Within r²SCAN+rVV10, HfMo2 in P63/mmc, No. 194 is found to have a ρ of 11.51 g/cm3, a formation energy with respect to competing phases of 26 meV per atom, a cohesive energy per atom of 6.37 eV/atom and a total density of states (TDOS) at EF of 0.51 per eV per atom. As measured, HfMo2 (phase not stated) has a density of 11.5 g/cm³ (approximate).
CdS4Y2 thiospinel was studied in r2SCAN meta-GGA, where its CBM effective mass equals 0.28 m₀.